VNiSe (space group Pnma, no. 62) | DFT (PBE) | largest atom-resolved magnetic moment: 1.65 Bohr magnetons | magnetisation μ_0M: 0.00 T | absolute value of the spin polarization at E_F: 0.0 % | min(E_non-FM) − E_FM: -40 meV per magnetic atom
D019 SnNi3 | DFT (PBE) | net magnetic moment μ: 0.0 Bohr magnetons per atom